First-principles data

When an O$_{\mathrm{N}}$ center (site 3 of 5) in GaAlB$_3$N$_5$ (R3m) (dopant: O, 20%) is calculated with DFT-PBEsol, the calculated occupied-unoccupied gap is 0.000 eV.
When a neutral V$_{\mathrm{Si}}$ center (site 6 of 8) in Ge$_3$Si$_4$ (Cm) (42-atom simulation cell) is calculated with RPBE, the calculated occupied-unoccupied gap is 0.000 eV.